monoclinic HfO2 (space group P21/c), Sr atom occupying a Hf lattice site, net spin 2 μB at charge +2 and 1 μB at charge +1, in a metastable form at charge +2 / hybrid DFT (HSE06) (remark: from an extrapolated curve; such barriers missed their lab check, and real ones can be far lower) / classical e⁻ capture barrier (CCD curve crossing, q_initial = +2): 2.48 eV